Crystal  Space group  Case  Functional  Computed lowest direct bandgap [eV]  observed
CuInSe2  I-42d, No. 122  on the lattice of CuInS2  AM05  0.214  unstrained CuInSe2 (chalcopyrite, I-42d): band gap 1.0 eV (direct)
HfNiSi  F-43m, No. 216  at 4 GPa  HSE06 hybrid DFT  1.571  -
rock-salt MgSe  -  -  DFT (PBEsol)  2.503  MgSe (zincblende, F-43m): band gap 4.0 eV
LaYO3  P3m1, No. 156  at 3 GPa  GW (G0W0 from PBE)  6.275  -